Computed values

formula & method & remark & energy of a form that breaks surface bonds, relative to the lowest intact form [eV] \\
\hline
3-atom rhenium nucleus on the clean distorted cubic TaN(100) surface & DFT (PBEsol) & a soft, vacancy-free slab, unlike the real crystal; the same calculation in r2SCAN+rVV10 missed its lab check; reactions weren't searched for, so a lower one may exist & -1.66 \\